Formula	Space group	Case	Method	Remark	Result
lead zirconium titanium oxide Pb2ZrTiO6	P4/mmm, no. 123	-	PBEsol	-	ΔHf -2.43 eV per atom
Ge3Si3N8	C2, no. 5	(001) plane strained biaxially by -1.6%	PBEsol	doubtful	hole effective mass mh* harmonically averaged over directions 1.267 m_0
WRe	Cmmm	+2% biaxial strain in the (100) plane	PBEsol	doubtful: differences from other cells or methods may come from unequal k-meshes, smearings or other settings	lowest optical phonon frequency at Γ (imaginary shown as negative) 80.58 cm⁻¹
cubic Rb3Bi	Fm-3m	+1.6% uniaxial strain along [110]	PET-OMAD-S (machine-learned potential)	-	energy relative to the unstrained structure -0.228 meV/atom; σ (uniaxial, tension positive) 0.052 GPa
copper gallium scandium oxide Cu2GaScO4	P-3m1, no. 164	-	SevenNet-0 (machine-learned potential)	-	ΔHf -1.86 eV per atom
V5B2Si T2 phase	-	uniaxially strained by +2% along [110]	r2SCAN	-	density of electronic states g(E) within roughly 0.4 eV on either side of the Fermi level 0.439 states/eV per atom; energy relative to the unstrained structure 5.672 meV/atom; σ (uniaxial, tension positive) 8.099 GPa
B2 RuTi	-	-	PBEsol	-	bulk modulus K 235 GPa
PtCuSn2 intermetallic	P-3m1, no. 164	(0001) plane strained biaxially by -1.6%	PBEsol	doubtful	energy relative to the unstrained structure 5.467 meV/atom
lanthanum bismuth aluminum oxide LaBiAl2O6	P4/nbm, no. 125	-	PBEsol	-	CBM effective mass 0.59 m_0
scandium gallium antimonide ScGaSb2	P3m1, no. 156	-	HSE06	-	calculated band gap 0.99 eV
beryllium selenide BeSe	P42/mnm, no. 136	-	PBEsol	-	V/N 17.7 Å^3/atom
lithium bismuth niobium oxide Li2BiNbO6	R-3, no. 148	(0001) plane strained biaxially by +0.5%	PBE	-	CBM effective mass 0.73 m_0